Calculations on the (010) facet of MgV₂O₆ (C2/m) (3.5 Å film) with DFT-PBEsol yield an average nearest-neighbor distance of 1.722 Å, a slab thickness d between the centres of the outermost atoms of 2.598 Å and a separation of the closest pair of atoms of 1.659 Å.